Measurements on bulk LaY (phase not stated) find a band gap of 0 eV (a metal, no gap).
Q: What does vdW-DF-C09 give for a (11$\bar{2}$0) slab of LaY intermetallic (space group #187) (7.1 Å film)?
A: The computed energy band gap is 0.00 eV.

In experiments on bulk ScN (Fm-3m), the band gap is 0.9 eV.
Q: What does HSE06 give for the (001) surface of rock-salt ScN (space group Fm-3m) (9.0 Å film)?
A: The computed energy band gap is 1.08 eV.

Task: estimate the HSE06 result for a (010)-oriented film of RuTe$_{2}$ (ruthenium telluride) (about 13 Å thick, with Se for the outermost Te).
Answer: computed energy band gap 0.80 eV

Q: What does HSE06 give for Hf2ZrTiO8 (space group I-4)?
A: The computed energy band gap is 5.06 eV.